Computed values

Compound, Symmetry, System, Functional, Calculated widest gap in the density of states around EF [eV], Calculated energy gap between occupied and unoccupied states [eV], Total spin moment per cell [μB], max. atomic spin moment ms [μB]
RbIrPoO6, P312, "neutral Po interstitial, 27-atom cell", DFT-HSE06, 0.799, 0.799, 2, 0.561